Compound & Symmetry & System & Method & Volume change on inserting one Ni atom [Å³] & Difference in total cell magnetic moment (with minus without one interstitial Ni atom) [μB] \\
\hline
β-cadmium diphosphide & - & nickel interstitial (Ni$_{\mathrm{i}}$) & r²SCAN & 19.9 & 0.00 \\
cubic ordered InAs$_{0.75}$P$_{0.25}$ & P$\bar{4}$3m & nickel interstitial (Ni$_{\mathrm{i}}$) & r2SCAN+rVV10 & 8.4 & 0.00 \\
orthorhombic Ca$_2$O$_3$Sc & Immm & nickel interstitial (Ni$_{\mathrm{i}}$) & r²SCAN & 33.3 & 0.00 \\